Simulation summary

the reaction Ru(dmbd)(CO)3* → Ru(CO)3* + dmbd* on Ru(10-15) precovered with 1.2 dmbd per nm² (1.69 nm² cell, dmbd: 2,3-dimethylbutadiene) was studied in r2SCAN+rVV10//rev-vdW-DF2 (remark: the same calculation in rev-vdW-DF2 missed its lab check on clean surfaces' barriers; the clean surface was searched harder than the layer), where its change in apparent activation energy relative to the clean surface, both measured from the gas phase equals 0.62 eV.
The C<sub>i</sub> defect in 3R-InSe (chemical potentials referenced to the elemental phases) was studied in r2SCAN+rVV10 with HSE06 band edges (remark: a lower state may be missing; not checked against measurements), where its stable charge state q at midgap E<sub>F</sub> equals -1 e.